Crystal	Symmetry	Theory	Remark	Formation energy [eV per atom]	experimental value
Ni3B	No. 82	SevenNet-0 (machine-learned potential)	-	-0.24	Ni3B (orthorhombic, Pnma): formation enthalpy -88.9 kJ/mol (298 K)
Pb2ZnCdAs4	No. 82	PBEsol	-	0.05	-
GaAuMg2Sr	No. 107	TM	doubtful: it includes the strain energy of another functional's geometry	-0.40	-
Ni4CoFe	No. 156	r²SCAN+rVV10	doubtful: it includes the strain energy of another functional's geometry	0.01	-
Ti2HfMg3N6	No. 12	optB88-vdW	doubtful: it includes the strain energy of another functional's geometry	-1.80	-
melilite-type CdSr2Ge2OS6	-	LDA	doubtful: it includes the strain energy of another functional's geometry	-1.34	-
Ga4AuPtRh8Fe2	No. 139	r2SCAN	doubtful: it relaxed to a cell whose proportions differ from the given one's by over 8%	-0.41	-
ordered Ga0.4Al0.6	No. 166	PET-OMat-S (machine-learned potential)	-	0.03	-
Ga4BAs3Sb2	No. 160	HSE06	doubtful: it includes the strain energy of another functional's geometry	-0.19	-
SrAl2As2	P63/mmc	r2SCAN	-	-0.83	-
PtRh2Ru	No. 99	PBEsol	-	0.00	-
In4Cr2Se7S	No. 8	HSE06	doubtful: it includes the strain energy of another functional's geometry	-0.65	-
AlScCu2Sr2N2	No. 74	PBEsol	-	-0.50	-
GaHf4AsN2	No. 187	PET-OMAD-S (machine-learned potential)	-	-1.30	-
CoY3Te	No. 11	BEEF-vdW	doubtful: it includes the strain energy of another functional's geometry	-0.62	-
Sn6CuLa2	No. 38	r2SCAN	-	-0.53	-
NiPtS4	No. 10	MACE-MPA-0 (machine-learned potential)	doubtful: it includes the strain energy of another functional's geometry	-0.25	-
VO2	No. 63	optB88-vdW	doubtful: it includes the strain energy of another functional's geometry	-2.60	V2O4 (P21/c): formation enthalpy -344 kcal/mol, or -2.49 eV/atom (298 K)
Ga2Cd4AgCuSe8	No. 6	LDA	doubtful: it includes the strain energy of another functional's geometry	-0.42	-
NbTi5C2	No. 6	MS0	doubtful: it includes the strain energy of another functional's geometry	-0.41	-
Ti3ZrC2S2	No. 156	r2SCAN	-	-1.48	-
RbAgBr3	I4/m	LDA	doubtful: it includes the strain energy of another functional's geometry	-1.14	-
Zn3MgSe2S2	No. 35	PBEsol	-	-0.86	-
Pb3CaGe2O8	No. 5	r2SCAN	-	-1.83	-